Simulation summary

NbS<sub>4</sub>W, two-dimensional (2D) nanosheet, +2.4% in-plane biaxial strain | GFN1-xTB (tight binding) | electronic density of states near the Fermi level (within about 0.2 eV) 0.898 states/eV per atom | strain energy E<sub>s</sub> 11.32 meV/atom | average in-plane stress σ<sub>2D</sub> (+ tensile, − compressive) 2.163 N/m
ordered Sn<sub>0.6</sub>Si<sub>0.4</sub> (space group Cm, No. 8), -1% biaxial strain parallel to (001) | PBEsol | strain energy E<sub>s</sub> 2.022 meV/atom | mean biaxial stress (tension positive) -1.122 GPa
Co<sub>3</sub>NiSi<sub>8</sub> (space group Cmmm, No. 65) | PBEsol | length of lattice vector a 7.519 angstrom | b 10.65 angstrom | unit cell dimension c 3.764 angstrom | theoretical density 5.068 g/cm³ | ⟨d<sub>NN</sub>⟩ 2.294 angstrom | shortest Ni–neighbor distance in the first coordination shell 2.322 angstrom
high quartz (O<sub>2</sub>Si), +0.5% uniaxial deformation along [1-100] | PBE+D3(BJ) (remark: doubtful) | harmonic mean of the directional hole effective masses 2.999 mₑ
Al<sub>6</sub>Nb<sub>4</sub>Si<sub>3</sub>Zn<sub>3</sub> (space group Pmm2, No. 25), +2% biaxial strain parallel to (010) | PBEsol | average volume per atom 15.4 A^3/atom
MoTe2, sheet | PBEsol | ionization potential (IP) 4.08 eV
PbSrNb2O6 (space group P4/mmm), -2.4% biaxial strain in the (001) plane | r2SCAN | electronic density of states near the Fermi level (within about 0.2 eV) 0.281 states/eV per atom | mean biaxial stress (tension positive) -10.84 GPa
phenacite-type Ge<sub>3</sub>N<sub>4</sub>, -2.4% biaxial strain parallel to (0001) | PET-OMAD-S (machine-learned potential) | strain energy E<sub>s</sub> 18.12 meV/atom | mean biaxial stress (tension positive) -9.911 GPa